First-principles data

r2SCAN predicts that Ag at the Ru(0001)/N-terminated WC-type TaN(0001) coincidence interface (minimum-energy site, areal solute density 1/1.01 nm⁻², commensurate 16:13 surface cells, θ = 13.9°, ε(TaN) = 2.2%, 2.2%) (remark: an idealized interface, with no sites tried inside the TaN) has a shortest Ag-N distance from the solute of 2.27 Å, a shortest Ag-Ru distance from the solute of 2.70 Å, a shortest Ag-Ta distance from the solute of 2.94 Å, a Bader charge of the Ag solute of 0.17 e and a Voronoi volume of the Ag solute of 13.6 Å³.